First-principles data

crystal  system  theory  E_vac − E_VBM [eV]
K2NiF4-type Sr2TiO4(001) surface  6.3 Å thick film  HSEsol  5.03